Crystal & Space group & Theory & Result \\
\hline
ordered PbSi0.25Ge0.75 & Pmm2, orthorhombic & DFT-r2SCAN & calculated band gap 0.00 eV \\
Cd5HgSe4Te2 & P3m1, trigonal & SevenNet-0 (machine-learned potential) & elastic constant C44 9.49 GPa; Poisson's ratio (Hill average) 0.385; longitudinal speed of sound in a polycrystal 3.012 km/s; transverse speed of sound in a polycrystal 1.303 km/s; elastic Debye temperature 137.8 K \\
ordered Ga0.5Sc0.5N & C2/m, monoclinic & DFT-PBEsol & volume 10.4 Å³/atom \\
Ca3Cd2Sb4 & C2/m & HISS & volume 29.2 Å³/atom \\